{"compound": "rhombohedral NaScSe2", "space_group": "R-3m, rhombohedral", "method": "r2SCAN+rVV10", "ΔHf [eV atom⁻¹]": -1.85}
{"compound": "cubic Cs2InAlF6", "space_group": "Fm-3m, cubic", "method": "r2SCAN", "volume per atom [A^3/atom]": 18.3}